- C6H12CaO14P2 [#2], free holes: HSE06 with spin–orbit coupling (remark: The holes are so heavy that they may hop rather than move in bands, which the calculation assumes) S at carrier concentration 1e+18 cm⁻³ and T = 900 K 809 uV/K, S at carrier concentration 1e+19 cm⁻³ and T = 900 K 611 uV/K, S at carrier concentration 1e+20 cm⁻³ and T = 900 K 412 uV/K, S at carrier concentration 1e+21 cm⁻³ and T = 900 K 207 uV/K